Computed values

r²SCAN gives a (110) slab of Mg$_{23}$Sc$_4$ (space group F-43m) an E$_{vac}$ − E$_F$ of 3.64 eV.